Computed values

* tungsten carbide in P-6m2, WC-type crystal, 1D strain normal to (0001), transverse cell dimensions held constant: r²SCAN (remark: not checked against measurements; in r2SCAN an instability sets in before the peak) ideal strength with lateral strains fixed at zero (first peak in true stress) 112.0 GPa, engineering tensile strain at peak stress 27 %, ideal strength σ_max normalised to the longitudinal elastic modulus 0.112